{"formula": "Pt₂B (platinum boride)", "sg": "P2₁/c, no. 14", "xc": "r2SCAN", "mean Bader basin volume (Pt) [Å³]": 16.4, "mean Bader basin volume (B) [Å³]": 6.0}
{"formula": "K₃GaF₆ (potassium hexafluorogallate)", "sg": "R-3, no. 148", "xc": "HSE06", "calculated band gap [eV]": 8.45}